Calculated properties

Compound & Space group & System & Theory & Result \\
\hline
gaseous Ta(NtBu)(NMe2)2 & - & name: (tert-butylimido)bis(dimethylamido)tantalum & ωB97X-D3(BJ) & length of the shortest bond between central Ta and ligand N 1.770 Å; maximum Ta–N distance (central atom to ligand) 2.004 Å; smallest angle between two Ta–N bonds at the same Ta atom 114 degrees; θ$_{max}$(N–Ta–N) 132 degrees \\
TaN (tantalum mononitride) & P$\bar{6}$m2 & WC-type crystal, [$\bar{1}$2$\bar{1}$0] shear loading on (10$\bar{1}$1), cell otherwise free to relax & r²SCAN & minimum Ta–N distance at maximum stress among atoms that are neighbors in the unstrained crystal 2.12 Å; length of the longest original Ta–N bond at the stress maximum 2.53 Å \\
gaseous Ta(NtBu)(NEt2)3 & - & name: (tert-butylimido)tris(diethylamido)tantalum (TBTDET) & ωB97X-D3(BJ) & length of the shortest bond between central Ta and ligand N 1.772 Å; maximum Ta–N distance (central atom to ligand) 2.012 Å; smallest angle between two Ta–N bonds at the same Ta atom 107 degrees; θ$_{max}$(N–Ta–N) 111 degrees \\
gaseous Ta(NtBu)(NEtMe) & - & name: (tert-butylimido)(ethylmethylamido)tantalum & ωB97X-D3(BJ) & length of the shortest bond between central Ta and ligand N 1.743 Å; maximum Ta–N distance (central atom to ligand) 1.941 Å; angle subtended at Ta by two N atoms 107 degrees \\
gaseous Ta(NtBu)(NEtMe)2⁻ & - & singlet, anion of: (tert-butylimido)bis(ethylmethylamido)tantalum & ωB97X-D3(BJ) & length of the shortest bond between central Ta and ligand N 1.794 Å; maximum Ta–N distance (central atom to ligand) 2.038 Å; smallest angle between two Ta–N bonds at the same Ta atom 114 degrees; θ$_{max}$(N–Ta–N) 128 degrees \\
gaseous Ta(NtBu)(NMe2)⁺ & - & doublet, cation of: (tert-butylimido)(dimethylamido)tantalum & ωB97X-D3(BJ) & length of the shortest bond between central Ta and ligand N 1.722 Å; maximum Ta–N distance (central atom to ligand) 1.893 Å; angle subtended at Ta by two N atoms 103 degrees \\
gaseous Ta(NtBu)(NMe2)2⁺ & - & singlet, cation of: (tert-butylimido)bis(dimethylamido)tantalum & ωB97X-D3(BJ) & length of the shortest bond between central Ta and ligand N 1.734 Å; maximum Ta–N distance (central atom to ligand) 1.950 Å; smallest angle between two Ta–N bonds at the same Ta atom 104 degrees; θ$_{max}$(N–Ta–N) 113 degrees \\
gaseous Ta(NtBu)(NEtMe)⁺ & - & doublet, rearranged, cation of: (tert-butylimido)(ethylmethylamido)tantalum & ωB97X-D3(BJ) & minimum interatomic separation between Ta and N 1.729 Å \\